First-principles data

[DFT (PBE)] Fe3Ag3Ga2 [Pmmm], +3.38% shear strain between [010] and [001]: near-Fermi-level density of states (DOS, window half-width ≈ 0.2 eV) = 0.725 states/eV per atom, spin polarization near E_F = -44.08 %, largest local spin magnetic moment μ_spin = 2.595 μB, E(ε) − E(0) = 3.120 meV atom⁻¹, shearing stress = 2.021 GPa
[DFT (PBEsol)] ordered ReS₁.₅Se₀.₅, two-dimensional (2D) nanosheet: near-Fermi-level density of states (DOS, window half-width ≈ 0.2 eV) = 0.250 states/eV per atom